DFT results

According to DFT (LDA), a freestanding sheet of monoclinic ReMoSe4 in Cm, #8 (2-layer) has a work function of 4.5 eV.
At the DFT-r2SCAN level, an orthorhombic BiInNi2(100) slab in Pmn21, #31 (t_film = 6.0 Å) shows a work function of 4.5 eV.
According to PBE+rVV10L, a rhombohedral GeSb2Te4(10-11) slab in R-3m, #166 (t_film = 7.3 Å) has a work function of 4.5 eV.
At the DFT (LDA) level, the (0001) surface of hcp Ag in P63/mmc (11.8 Å film) shows a work function of 4.9 eV. Measurements on Ag (Fm-3m) find a work function of 4.7 eV (mean of literature values).
According to DFT-r2SCAN, substitutional arsenic on the selenium site (As_Se) (site 3 of 4) in a sheet of CrTa3Se8 (substituted fraction x = 1/24) has a work function of 4.9 eV.
According to DFT-PBE, a tetragonal NbP(110) slab in I41md, #109 (t_film = 7.1 Å) has a work function of 4.0 eV.
At the DFT-r2SCAN level, an orthorhombic Pb3Se2Te(001) slab in Immm, #71 (t_film = 6.6 Å) shows a work function of 4.3 eV.
According to RPBE, a triclinic MgSi(010) slab in P-1, #2 (t_film = 17.3 Å) has a work function of 3.1 eV.